{"formula": "aluminum antimonide", "case": "thin (100)-oriented layer, approx. thickness 14 Å, P instead of the outermost Sb", "xc": "LDA", "remark": "doubtful", "electronic density of states near the Fermi level (within about 0.2 eV) [states/eV per atom]": 0.539}
{"formula": "titanium monosilicide", "case": "thin (100)-oriented layer, approx. thickness 11 Å, Ta instead of the outermost Ti", "xc": "LDA+SOC", "remark": "doubtful", "electronic density of states near the Fermi level (within about 0.2 eV) [states/eV per atom]": 0.639}
{"formula": "Ti4NbRu5", "sg": "P4/m", "xc": "LDA", "remark": "doubtful", "electronic density of states near the Fermi level (within about 0.2 eV) [states/eV per atom]": 0.360}
{"formula": "lanthanum diiodide", "sg": "I4/mmm", "xc": "LDA (VWN)", "electronic density of states near the Fermi level (within about 0.2 eV) [states/eV per atom]": 0.418, "mean carrier speed at the Fermi energy [10⁵ m/s]": 4.190}
{"formula": "hafnium mononitride", "sg": "P6_3mc", "case": "(11-20) face, thickness t = 5.2 Å", "xc": "rev-vdW-DF2", "electronic density of states near the Fermi level (within about 0.2 eV) [states/eV per atom]": 0.473}
{"formula": "Cr3B4", "sg": "Immm", "case": "(100) face, thickness t = 4.3 Å", "xc": "PBEsol", "remark": "doubtful", "electronic density of states near the Fermi level (within about 0.2 eV) [states/eV per atom]": 0.806}
{"formula": "BaPtSi3", "sg": "I4mm", "case": "(100) face, thickness t = 8.8 Å", "xc": "r²SCAN", "electronic density of states near the Fermi level (within about 0.2 eV) [states/eV per atom]": 0.396}
{"formula": "δ′-Ti2N", "sg": "I41/amd", "case": "(110) surface, 7.3 Å film", "xc": "PBE", "electronic density of states near the Fermi level (within about 0.2 eV) [states/eV per atom]": 0.905}